## iron fluoride FeF3 (P2_1/m)
r2SCAN+U results
density: 3.32 g/cm³
formation energy ΔE_cp relative to the most competing phases: 11 meV atom⁻¹
experimental value: FeF3 (R-3c): density = 3.52 g/cm³ (293 K)

## KCaGd4YO5Cl6 (P3)
DFT-r2SCAN results
density: 4.25 g/cm³
formation energy ΔE_cp relative to the most competing phases: 36 meV atom⁻¹
cohesive energy: 5.59 eV per atom

## SrZnTi2N4 (P213)
DFT-r2SCAN results
density: 4.45 g/cm³
cohesive energy: 5.23 eV per atom

## InZrSbO6 (P2_1/c)
r2SCAN+rVV10 results
density: 6.44 g/cm³
formation energy ΔE_cp relative to the most competing phases: 38 meV atom⁻¹
cohesive energy: 5.59 eV per atom

## intermetallic HfTa2W4 (P1)
DFT-r2SCAN results
density: 17.38 g/cm³
formation energy ΔE_cp relative to the most competing phases: 66 meV atom⁻¹
cohesive energy: 7.80 eV per atom
DOS at E_F: 0.62 per eV per atom

## lutetium gallium oxide LuGa3O6 (Pca2_1)
DFT-r2SCAN results
density: 7.12 g/cm³
formation energy ΔE_cp relative to the most competing phases: 40 meV atom⁻¹
cohesive energy: 5.50 eV per atom

## H-phase Ti2CS
DFT-r2SCAN results
density: 4.66 g/cm³
formation energy ΔE_cp relative to the most competing phases: -55 meV atom⁻¹
cohesive energy: 6.41 eV per atom
DOS at E_F: 0.24 per eV per atom
experimental value: density = 4.644 g/cm³ (Ti4C2S2 type, hexagonal, 298 K, theoretical density from lattice constants)

## Nd3Tb3CrBiTe (P-6)
DFT-PBEsol results
density: 8.48 g/cm³
formation energy ΔE_cp relative to the most competing phases: 114 meV atom⁻¹
DOS at E_F: 0.99 per eV per atom

## copper germanide CuGe3 (Pmma)
DFT-r2SCAN results
density: 5.84 g/cm³
formation energy ΔE_cp relative to the most competing phases: 59 meV atom⁻¹
cohesive energy: 3.82 eV per atom
DOS at E_F: 0.10 per eV per atom

## niobium carbide Nb7C2 (I4/mmm)
DFT-r2SCAN results
density: 8.15 g/cm³
formation energy ΔE_cp relative to the most competing phases: 99 meV atom⁻¹
cohesive energy: 6.99 eV per atom
DOS at E_F: 0.65 per eV per atom

## ZnMn2SiS5 (Cmm2)
r2SCAN+rVV10 results
density: 3.19 g/cm³
formation energy ΔE_cp relative to the most competing phases: 22 meV atom⁻¹
cohesive energy: 4.15 eV per atom

## cobalt carbide Co3C2 (P-3m1)
DFT-r2SCAN results
density: 6.67 g/cm³
formation energy ΔE_cp relative to the most competing phases: 41 meV atom⁻¹
cohesive energy: 5.84 eV per atom
DOS at E_F: 0.40 per eV per atom

## SrGa2Sn3 (Pmc21)
DFT-r2SCAN results
density: 5.83 g/cm³
formation energy ΔE_cp relative to the most competing phases: -18 meV atom⁻¹
cohesive energy: 3.24 eV per atom

## stannite-type Cu2HgSiTe4
r2SCAN+rVV10 results
density: 6.51 g/cm³
formation energy ΔE_cp relative to the most competing phases: 0 meV atom⁻¹
cohesive energy: 3.09 eV per atom
experimental value: density = 6.551 g/cm³ (stannite, 300 K, X-ray)

## lead zirconium oxide PbZr3O2 (Pc)
r2SCAN+rVV10 results
density: 8.22 g/cm³
formation energy ΔE_cp relative to the most competing phases: 90 meV atom⁻¹
cohesive energy: 6.48 eV per atom
DOS at E_F: 0.29 per eV per atom

## manganese iron scandium oxide MnFeSc2O6 (Pmn2_1)
r2SCAN+U results
density: 4.46 g/cm³
formation energy ΔE_cp relative to the most competing phases: 8 meV atom⁻¹

## VAu2N (C2/m)
DFT-r2SCAN results
density: 14.11 g/cm³
formation energy ΔE_cp relative to the most competing phases: 81 meV atom⁻¹
cohesive energy: 4.67 eV per atom
DOS at E_F: 0.27 per eV per atom

## calcium aluminum vanadium oxide Ca2AlVO6 (P2_1/c)
DFT-r2SCAN results
density: 4.12 g/cm³
formation energy ΔE_cp relative to the most competing phases: 45 meV atom⁻¹
cohesive energy: 6.06 eV per atom

## AuGeP (Cc)
r2SCAN+rVV10 results
density: 8.45 g/cm³
cohesive energy: 3.97 eV per atom

## L12 Ni3Pd (Pm-3m)
DFT-r2SCAN results
density: 9.99 g/cm³
formation energy ΔE_cp relative to the most competing phases: 44 meV atom⁻¹
cohesive energy: 4.48 eV per atom
DOS at E_F: 1.24 per eV per atom

## InOF (P21/m)
r2SCAN+rVV10 results
density: 6.64 g/cm³
cohesive energy: 4.43 eV per atom
experimental value: InOF (Fddd): density = 6.6 g/cm³

## MgBeTe2 (P41212)
r2SCAN+rVV10 results
density: 4.20 g/cm³
formation energy ΔE_cp relative to the most competing phases: 88 meV atom⁻¹
cohesive energy: 3.33 eV per atom

## intermetallic Ni3Pt4 (I4/mmm)
DFT-r2SCAN results
density: 16.88 g/cm³
formation energy ΔE_cp relative to the most competing phases: 1 meV atom⁻¹
cohesive energy: 5.37 eV per atom
DOS at E_F: 0.85 per eV per atom

## BeCO3 (R-3c)
DFT-r2SCAN results
density: 3.21 g/cm³
formation energy ΔE_cp relative to the most competing phases: 272 meV atom⁻¹
cohesive energy: 5.78 eV per atom

## tantalum rhodium antimonide TaRh6Sb (P4/mmm)
DFT-r2SCAN results
density: 12.92 g/cm³
formation energy ΔE_cp relative to the most competing phases: 6 meV atom⁻¹
cohesive energy: 5.85 eV per atom
DOS at E_F: 0.60 per eV per atom

## strontium technetium oxide Sr3Tc4O12 (Im-3m)
DFT-r2SCAN results
density: 5.90 g/cm³
formation energy ΔE_cp relative to the most competing phases: 34 meV atom⁻¹
cohesive energy: 5.62 eV per atom
DOS at E_F: 0.44 per eV per atom

## SiOSe (Cmc2_1), no spin
r2SCAN+rVV10 results
density: 3.38 g/cm³
cohesive energy: 5.17 eV per atom

## ruthenium oxide RuO3 (R-3c)
DFT-r2SCAN results
density: 5.65 g/cm³
cohesive energy: 4.48 eV per atom
DOS at E_F: 0.441 per eV per atom

## VSb2Se7 (C2/m)
r2SCAN+rVV10 results
density: 5.86 g/cm³
formation energy ΔE_cp relative to the most competing phases: 167 meV atom⁻¹
cohesive energy: 3.18 eV per atom
DOS at E_F: 0.57 per eV per atom

## GeSeS3 (C2)
r2SCAN+rVV10 results
density: 3.26 g/cm³
formation energy ΔE_cp relative to the most competing phases: 24 meV atom⁻¹
cohesive energy: 3.41 eV per atom

## SnGeO (R-3m)
r2SCAN+rVV10 results
density: 5.15 g/cm³
formation energy ΔE_cp relative to the most competing phases: 359 meV atom⁻¹
cohesive energy: 4.08 eV per atom
DOS at E_F: 0.02 per eV per atom

## intermetallic LuScVFe3 (P2_13)
DFT-r2SCAN results
density: 7.54 g/cm³
formation energy ΔE_cp relative to the most competing phases: 14 meV atom⁻¹
cohesive energy: 4.61 eV per atom
DOS at E_F: 0.38 per eV per atom